DFT results

[DFT-HSE06] MgGeSbAs (#24): mean interatomic distance between antimony and its 4 nearest neighbouring atoms = 2.703 Å
[DFT-HSE06] Ir₂SbAsS₂ (#4): mean interatomic distance between antimony and its 4 nearest neighbouring atoms = 2.521 Å, mean interatomic distance between arsenic and its 4 nearest neighbouring atoms = 2.441 Å
[DFT-r2SCAN] Al₄B₄P₂Sb₅As (#1): mean interatomic distance between antimony and its 4 nearest neighbouring atoms = 2.470 Å
[DFT-r2SCAN] BiSn₆In₆Cu₈Sb₃ (#6): mean interatomic distance between antimony and its 4 nearest neighbouring atoms = 2.759 Å, mean interatomic distance between bismuth and its 4 nearest neighbouring atoms = 2.846 Å